r2SCAN run on strontium nickel copper phosphide Sr3Ni4Cu2P6 in Immm finished: reflectivity for light of wavelength 450 nm = 32 %, reflectivity for light of wavelength 550 nm = 38 %, reflectivity for light of wavelength 633 nm = 43 %, reflectivity for light of wavelength 650 nm = 44 %